DFT results

According to r²SCAN, tetragonal CaN2SiTi3 [P4/nmm, #129] has a density of 3.87 g/cm³, an energy above competing phases of 52 meV/atom, a cohesive energy of 5.70 eV/atom and a states at Fermi level of 0.57 per eV per atom.
According to the study of a defect (r2SCAN, against HSE06's band edges, with one trapped carrier's self-interaction removed), a vacant lithium site in rhombohedral Li2Mg2O3 [R-3m, #166] has a defect's formation energy in mid-gap, under the growth that favours it of -0.74 eV.
According to r2SCAN+U, orthorhombic cupric tungstate [Cmmm, #65] has a calculated least direct gap of 1.38 eV.
At the HSE06, as a correction to r2SCAN+rVV10 level, the (001) facet of tetragonal Cs2Cu2Li2Te3 [I-4m2, #119] shows an ionisation energy by HSE06 of 1.04 eV and an electron affinity by HSE06 at the most stable face of -0.70 eV.